[DFT (r2SCAN)] La2CoAuC in P4/mmm: volume per atom = 21.2 Å³/atom